Simulation summary

orthorhombic V₆Al₂C (Immm) by PBEsol (remark: without LO-TO splitting) → highest zone-center phonon 749 cm-1
orthorhombic Cs₃Au₂Br (Immm) by HSE06 → calculated band gap 3.15 eV
trigonal ordered Cd₀.₁₂₅Zn₀.₈₇₅S₀.₈₇₅Se₀.₁₂₅ (P3m1) by PET-OMAD-S (machine-learned potential) → shear modulus (Hill average) 30.29 GPa, Young's modulus (Hill average) 79.56 GPa, elastic constant C11 112.4 GPa, elastic constant C12 54.69 GPa, elastic constant C13 42.42 GPa, elastic constant C33 136.6 GPa
Fe6Pt4NiPd (I4/mmm) by PBEsol+DMFT → calculated band gap 0.00 eV
cubic TiPH (F4̄3m) by HSE12 → lowest optical phonon at the zone centre (negative if imaginary) -537.6 cm⁻¹
orthorhombic ordered Sc₀.₂₅Ga₀.₂₅Al₀.₅N (Cmmm), at 8 GPa by HSE06 → calculated smallest direct gap 3.592 eV
As3GaN4 (P3m1) by HISS → volume 13.6 Å³/atom
tetragonal BaPt₂As₂ (I4/mmm) by LDA → density of states within about 0.2 eV of the Fermi level 0.474 states/eV per atom
tetragonal MgCd₂WN₄ (I4̄2m) by HSE06+BSE → refractive index at 589 nm with excitons 2.684
orthorhombic In₅GaP₅As (Pmm2) by PBE0-1/3 → calculated smallest direct gap 2.389 eV
orthorhombic MoPd (Pmma) by PBEsol → electron-phonon coupling constant λ 0.447, electrons' mean free path at 300 K 5.041 nm
rhombohedral CaY₂SnO₆ (R3) by B3PW91 → calculated band gap 5.61 eV
monoclinic LaAg₃Al (Cm) by r2SCAN+SOC (remark: doubtful: it relaxed to a cell whose proportions differ from the given one's by over 8%) → volume 22.0 Å³/atom
orthorhombic BaZnTe₂O₇ (Ama2) by HSE06 (remark: without LO-TO splitting) → highest zone-center phonon 810 cm-1
orthorhombic K₂PdF₃Cl (Amm2) by r2SCAN → lowest optical phonon at the zone centre (negative if imaginary) 68.93 cm⁻¹, mean electronic relative permittivity 2.497, long-wavelength refractive index (mean over directions) 1.580
monoclinic Zn₃Zr₂TiN₆ (C2/m) by HSEsol+SOC → calculated band gap 1.95 eV